Simulation summary

DFT (r2SCAN) predicts that interstitial H near the a-La2O3/a-SiO2 interface (4.0 Å into the amorphous La2O3 from interface 1, bonded to 1 O at charge +2, bonded to 2 La at charge -1) (remark: one site in one model; a metastable level in HSE06; the H stays a proton, with its electrons on the stack's own atoms; a charge may be bound only by the small cell; its depth differs with its charge; the same calculation in HSE06 missed its lab check) has a thermodynamic transition level ε(0/-1) relative to the valence band maximum of amorphous La2O3 of 1.57 eV.